Calculated properties

compound	symmetry	functional	reflection dip wavelength λ_dip [nm]	dip reflectance [%]
SrPdPtSn	R3m	DFT (r2SCAN)	400	29
Au2PtY3	#123	DFT (r2SCAN)	390	28
Ag2BBaSe4	#121	DFT (r2SCAN)	650	11
Sr2Pt4Al3Ge	P-4m2	DFT (r2SCAN)	690	62
Cu4Mo	#139	DFT (r2SCAN)	480	55
AlMgZn2	#123	DFT (r2SCAN)	690	79
GaMgPt	#194	DFT (r2SCAN)	440	40
Pd2RhY5	#55	DFT (r2SCAN)	470	35